Within r²SCAN, a Ga atom (bonded to 4 O at 1.79 to 1.89 Å) in InGaZnO4 (amorphous, quench rate = 3 K/ps) (quenched, defect-free, sample ID 4) (remark: such values missed their lab check; a learned potential made the glass) is found to have a ⁷¹Ga C_Q of -14.8 MHz and a η (EFG) of 0.39.